Simulation summary

Task: estimate the HSE06+D3(BJ) result for monoclinic Bi$_3$SbTe$_6$ (Cm, No. 8).
Answer: computed band gap 0.4 eV

Q: What does DFT (LDA) give for the trigonal Si$_2$CGe(11$\bar{2}$0) surface (P3m1, No. 156) (film thickness 5.1 Å) (remark: doubtful: it includes the strain energy of another functional's geometry)?
A: The surface energy is 0.8 J/m².

Q: What does PBEsol+D3(BJ) give for a sheet of Janus SnSSe (P3m1) (3 layers) (remark: doubtful)?
A: The E$_{vac}$ − E$_{VBM}$ is 5.6 eV.

Task: estimate the DFT (r2SCAN) result for a neutral Se interstitial in Ge4SSeTe2 (Pm) (under -1.5% of biaxial strain in the (010) plane (on the ordered crystal's own axes), 32-atom cell, from the pure elements) (remark: doubtful: it includes the strain energy of another functional's geometry).
Answer: formation enthalpy 1.6 eV

Q: What does rev-vdW-DF2 give for a nanosheet of rhombohedral GeSb$_2$SeTe$_3$ (R3m, No. 160) (2L) (remark: doubtful)?
A: The work function Φ is 5.9 eV.

Task: estimate the DFT-PBEsol result for the rhombohedral Ga$_3$AlP$_2$As$_2$(11$\bar{2}$0) surface (R3m, No. 160) (film thickness 3.9 Å).
Answer: E$_{vac}$ − E$_{VBM}$ 5.5 eV

Q: What does DFT-PBEsol give for monoclinic LaLuY$_2$O$_6$ (Cm, No. 8) (remark: doubtful)?
A: The m$_h$* (harmonic average over directions) is 1.083 m_0.

Task: estimate the DFT (LDA) result for orthorhombic Mo$_2$GeSi$_3$ (Amm2, No. 38) (remark: doubtful: it includes the strain energy of another functional's geometry).
Answer: E$_f$ -0.5 eV atom⁻¹